potassium chloride (KCl), thin film exposing the (110) face, about 8 Å thick, with Rb for the outermost K by DFT-PBE => CBM depth below vacuum 1.17 eV
germanium-III (001), 7.1 Å film, hydrogen-capped by DFT (LDA) => CBM depth below vacuum 3.39 eV
SnSiO₄ (010) [Cmmm], 9.7 Å film by DFT (LDA) => CBM depth below vacuum 5.99 eV
WMoTe₂Se₂, 2D slab by DFT-PBE => CBM depth below vacuum 3.53 eV
CuGaPCl (112̄0) [R3m], 7.7 Å film by DFT-PBE => CBM depth below vacuum 3.62 eV
Ga3Al2As5 [Imm2], (100) surface, 8.1 Å film by DFT-PBE => CBM depth below vacuum 3.98 eV
SnSiGe₂ (100) [Pmn2₁], 6.2 Å film, hydrogen-capped by DFT (r2SCAN) => CBM depth below vacuum 3.18 eV
HfFeSe [F-43m], (110) surface, 4.1 Å film by DFT-PBEsol (remark: doubtful) => CBM depth below vacuum 3.63 eV